1. Ta6MnGa (space group Pm-3): DFT-r2SCAN stiffness coefficient c11 365 GPa, stiffness coefficient c12 93.1 GPa, stiffness coefficient c44 88.6 GPa